First-principles data

With HSEsol, we obtain for Ru$_{2}$Ti$_{3}$(101) (P4/mmm, tetragonal) (9.0 Å film) an electron work function of 3.78 eV. With r2SCAN, we obtain for Ga$_{5}$AgMg$_{4}$(101) (P4/mmm, tetragonal) (6.0 Å film) (remark: doubtful: the cells may differ in a second way, such as a distortion that only some of them made, so their differences needn't come from the stated change) an electron work function of 4.06 eV. Calculations on InNb$_{8}$(110) (I4/mmm, tetragonal) (6.9 Å film) with optB88-vdW yield an electron work function of 4.84 eV. Calculations on PdLaMg$_{2}$(100) (Cmcm, orthorhombic) (10.7 Å film) with MVS yield an electron work function of 3.20 eV. Calculations on Ag$_{3}$Y$_{3}$Si$_{2}$Ge(10-10) (P-62m, hexagonal) (6.0 Å film) with MS-PBEl yield an electron work function of 2.87 eV. Calculations on a (10-10) surface slab of Ga$_{3}$MnCa$_{3}$Ge$_{2}$ (about 12 Å thick (on the ordered crystal's own axes), with Mg for the outermost Ca) with r2SCAN yield an electron work function of 3.93 eV. With HSE06, we obtain for MnScGe(100) (P4/nmm, tetragonal) (9.5 Å film) (remark: doubtful) an electron work function of 3.99 eV. With HSEsol, we obtain for the (110) surface of RuPdGa2 (P4/mmm) (10.8 Å film) an electron work function of 4.89 eV. With r2SCAN+D3(BJ)-ATM, we obtain for AlGaBa(11-20) (P-6m2, hexagonal) (17.7 Å film) an electron work function of 3.15 eV. With PBEsol, we obtain for MgCa$_{2}$Sr$_{2}$(110) (I4/mmm, tetragonal) (11.7 Å film) an electron work function of 2.74 eV. With WC, we obtain for bct tin(001) (I4/mmm, tetragonal) (6.7 Å film) an electron work function of 3.99 eV. Experiment gives Sn (β (white tin), I41/amd) a work function of 4.3 eV (photoelectric). Calculations on a (0001) film of VSn2 (about 7 Å thick, with Pb for the outermost Sn) with WC yield an electron work function of 3.84 eV. With PBEsol, we obtain for Ti$_{2}$MgC(11-20) (R3m, rhombohedral) (7.7 Å film) an electron work function of 3.41 eV. Calculations on the (10-11) surface of PdAu2 (R-3m) (8.6 Å film) with r2SCAN yield an electron work function of 5.06 eV. With r2SCAN, we obtain for a (11-20) surface slab of Ag$_{2}$Sc$_{2}$C (about 10 Å thick (on the ordered crystal's own axes)) an electron work function of 2.99 eV. Calculations on Nb$_{3}$TaTi$_{2}$(010) (P-1, triclinic) (10.7 Å film) with vdW-DF-cx yield an electron work function of 3.16 eV. Calculations on TiTa$_{4}$C$_{5}$(010) (Immm, orthorhombic) (4.4 Å film) with r2SCAN yield an electron work function of 3.22 eV. With r2SCAN, we obtain for a (10-10) surface slab of InRh$_{2}$Ba (about 12 Å thick (on the ordered crystal's own axes), with Co for the outermost Rh) (remark: doubtful) an electron work function of 3.03 eV. With r2SCAN+D3(BJ), we obtain for the (11-20) surface of In4PAs3 (R-3m) (9.9 Å film) an electron work function of 4.73 eV. Calculations on Sc$_{4}$AsSe$_{4}$(110) (I4/m, tetragonal) (18.0 Å film) with r2SCAN+rVV10 yield an electron work function of 3.76 eV. With optB88-vdW, we obtain for Al$_{2}$IrLa(001) (Cmcm, orthorhombic) (14.6 Å film) an electron work function of 3.62 eV. Calculations on the (010) surface of NiPS (P21/c) (8.2 Å film) with SOGGA yield an electron work function of 5.22 eV. With PBEsol+SOC, we obtain for Ni$_{3}$MnMg$_{2}$(10-10) (P6$_{3}$/mmc, hexagonal) (4.2 Å film) an electron work function of 3.91 eV. Calculations on the (101) surface of Ti5Mn4Cu (P4/mmm) (11.6 Å film) with r2SCAN (remark: doubtful) yield an electron work function of 3.55 eV.